Calculated properties

MgTi2(PO4)3 in R-3c by r2SCAN+U -> site-projected magnetic moment of Ti 0.37 Bohr magnetons
Ga2Co3Sr in P6/mmm by r2SCAN meta-GGA -> site-projected magnetic moment of Sr -0.12 Bohr magnetons, site-projected magnetic moment of Co 1.45 Bohr magnetons, site-projected magnetic moment of Ga -0.05 Bohr magnetons